Computed values

HSE06+D3 gives tetragonal carbon diselenide (P4_2/mnm, no. 136) (3 GPa, relaxed from the P41212 structure) a H − H(P42/mnm) of 0.19 meV per atom.

SCAN predicts that orthorhombic carbon disulphide (Cmce, no. 64) (P = 1.5 GPa) (remark: doubtful: it includes the strain energy of another functional's geometry) has a H − H(P42/mnm) of -19.95 meV per atom.

rVV10 predicts that orthorhombic carbon ditelluride (Pbcn, no. 60) (P = 2 GPa) (remark: doubtful) has a H − H(P42/mnm) of -53.89 meV per atom.